Crystal; System; Functional; Nearest-neighbor Si-Rh distance (shortest) [Å]; Bader partial charge on the Si solute [e]; Solute-induced expansion normal to the boundary (relative to the clean boundary) [Å]
Si at the Σ5 (310)[001] symmetric tilt grain boundary in fcc Rh; substituted for Rh, areal solute concentration 1.09 atoms/nm²; r²SCAN; 2.35; 0.90; -0.04